r2SCAN+rVV10//rev-vdW-DF2 run on O/CoAl(110) adlayer system with atomic O on the mixed Al/Co termination, slab area 0.91 × 10⁻¹⁴ cm² per cell (remark: not checked against measurements; the surface itself rearranges; at best metastable in rev-vdW-DF2; the energy of spin polarization is rev-vdW-DF2's; the program warned about an electronic state; may be far too high, as forms that rebuild the surface were set aside; the slab's lower magnetic state isn't used) finished: mean reaction energy per adsorbate for forming the adlayer from O2(g), at 15.4 nm⁻² = -3.37 eV
r2SCAN on r2SCAN+rVV10 geometries run on pristine ruthenium (0001) substrate, surface Ru atom (bonded to 9 Ru, and to 2 C and Mo of the adsorbate; 0.2 Å above the adsorbate-free surface's top heavy atom; one of 2 alike) beside reacted Mo(C6H6)2 (split into C12H10Mo (on Ru) and 2 × H (on Ru)), surface coverage 0.99 nm⁻² (remark: other products may be lower) finished: net Bader charge of the ruthenium atom in the ground state = 0.04 e, Bader charge of Ru with the core hole (hole charge included) = -0.23 e, range (max − min) of Ru 3d5/2 shifts over like atoms in the initial-state approximation = 0.12 eV
RPBE on rescaled PBEsol geometries run on tungsten silicide WSi2, surface step with line direction [1-11] on the (110) plane, C11b structure, unreconstructed, one layer high, from the vicinal (2 1 -1) surface with terraces 5.9 Å wide, lowest-energy edge termination in PBEsol at midway chemical potentials, whose least coordinated atom is Si with 5 neighbours, stoichiometric (remark: the same calculation in r2SCAN+rVV10 missed its lab check) finished: step formation energy E_step per unit cell along the step = 278 meV, E_step per unit length = 60.9 meV/Å
r2SCAN+rVV10 run on single Ag atom on free-standing graphene with an N-doped divacancy (4 rim C atoms replaced by N), as adsorbed (remark: this method missed its lab check) finished: out-of-plane distance from the centre plane of the sheet = 1.30 angstrom
DFT-r2SCAN run on amorphous indium zinc oxide with an atomic In:Zn ratio of 1:5, O atom (bonded to 2 In and 2 Zn; 2.93 Å from the defect) at interstitial H (charge -1; as a hydroxyl; nearest metals Zn at 2.3 Å, Zn at 2.3 Å, Zn at 2.6 Å, Zn at 2.7 Å and Zn at 2.9 Å) (remark: such values missed their lab check; a learned potential made the glass; it may ionize in a larger cell; metals trap two of the electrons, and in HSE06 such forms are almost never as stable as charge +1) finished: oxygen-17 quadrupolar coupling C_Q = -1.94 MHz, ηQ = 0.53
DFT-HSE06 run on Si vacancy near the SiO2-covered polar faces of 4H-SiC, z = 5.8 Å on the 4H-SiC side of interface 1 (Si-face (0001) 4H-SiC against SiO2), bonded to 4 C atoms (remark: one site in one model; the defect moves or rebonds away from this site; this method missed its lab check) finished: Et − Ev (+2/+1), 4H-SiC = 1.35 eV, E_CBM − ε(+2/+1) in 4H-SiC = 1.79 eV, thermodynamic charge-state transition energy (+2/+1) measured from the valence band top of amorphous SiO2 = 3.44 eV, trap level (+2/+1) below EC of a-SiO2 = 4.04 eV, Et − Ev (+1/0), 4H-SiC = 1.97 eV, E_CBM − ε(+1/0) in 4H-SiC = 1.16 eV
optB88-vdW//rev-vdW-DF2 run on NH adlayer on Si-terminated NiSi2(111), slab area 1.15 × 10⁻¹⁴ cm² per cell (remark: not checked against measurements) finished: mean formation energy per adsorbate at 0.9 per nm², against NH3(g) and H2(g) = 0.28 eV
ωB97M(2)//PBE0-D3(BJ) run on the gas-phase reaction ZnMe(OEt) → ZnHMe + MeCHO (remark: not checked against measurements) finished: enthalpy change of the reaction at 298 K = 104.2 kJ mol⁻¹
DFT-HSE06 run on wurtzite AlN, carbon at an interstitial site (remark: a lower state may be missing; this method missed its lab check on levels) finished: photoluminescence linewidth at 300 K for recombination of a valence-band hole with the defect in charge state 0 = 0.87 eV
r2SCAN+rVV10 run on rutile TiO2 with 2 Lu for Ti and 1 O vacancy in 8 formula units, lowest arrangement found, stress-free, space group Imm2, the ideal rutile cell's axes a ≤ b (remark: this method missed its lab check; undoped rutile TiO2 comes out much too soft) finished: soft TO mode frequency for E ∥ a = 224 cm^-1, ω_soft (E ∥ b) = 224 cm^-1, soft-mode frequency ωs in the c direction = 130 cm^-1, soft-mode dielectric strength normalised to the sum over all polar phonons (E ∥ a) = 0.31, soft-mode fraction of the ionic dielectric constant along b = 0.31, relative weight of the soft mode in the phonon part of the permittivity (E ∥ c) = 0.14
r2SCAN+rVV10//rev-vdW-DF2 run on reaction CH2NH2* → CHNH2* + H* on Si-terminated ZrSi2(021) (axes c < a < b) (remark: not checked against measurements) finished: reaction energy with each species adsorbed separately = 0.26 eV
B3LYP-D4/C-PCM run on aqueous Si(CH3)2(CH2OC(O)(C(CH3)(=CH2)))-OCH3, initial state, bond at the dash not yet attacked finished: Si(central)–O(leaving) bond length = 1.667 angstrom
r2SCAN+rVV10 run on hydroxylated m-HfO2 (-111) surface, terminal OH density 2.3 nm⁻² and bridging OH density 2.3 nm⁻², following replacement of 4.6 OH nm⁻² by F, periodic surface cell, 1.31 nm² in area (remark: from a provisional projection) finished: ICOHP_avg,before of retained Hf–O back bonds for surface Hf that ends up bonded to 1 added F = -4.42 eV, average Hf-O back-bond ICOHP after surface modification (unbroken bonds, surface Hf with 1 added F) = -4.42 eV
optB88-vdW//rev-vdW-DF2 run on reaction (MeCp)* → cyclo[C(CH2)CHCHCHCH]* + H* on Rh(211) (remark: not checked against measurements) finished: reaction energy with each species adsorbed separately = -0.26 eV
HSE06 + transition-state theory with r2SCAN prefactors run on O vacancy in a-InGaZnO4, 168-atom supercell, sample 2 (remark: a learned potential made the glass; not checked against measurements) finished: base-10 logarithm of the defect diffusivity in cm²/s at 100 °C in the +2 charge state = -17.4, base-10 logarithm of the defect diffusivity in cm²/s at 200 °C in the +2 charge state = -14.1, base-10 logarithm of the defect diffusivity in cm²/s at 300 °C in the +2 charge state = -12.0, base-10 logarithm of the defect diffusivity in cm²/s at 400 °C in the +2 charge state = -10.6
LDA on r2SCAN+rVV10 geometries run on Pca2_1 ZrO2 (001) slab in vacuum (6 cation layers), polar axis ∥ c, per 1×2 cell (53 Å²): 2 adsorbed OH⁻ (+P face), 2 adsorbed H⁺ (−P face), 1 Ti_Zr (outermost cation layer, −P face) (remark: the same calculation in r2SCAN+rVV10 missed its lab check) finished: Ti seg. energy vs. mid-film position (favorable when negative) = -0.594 eV per Ti